Calculated properties

We ran hybrid DFT (HSE06) on HgAsO3 (space group P-31m) and found that its theoretical minimum direct band gap is 2.92 eV.
When NaLuGe (space group Pnma) is calculated with hybrid DFT (HSE06), the theoretical minimum direct band gap is 1.34 eV and the theoretical band gap in the presence of spin-orbit coupling is 1.19 eV.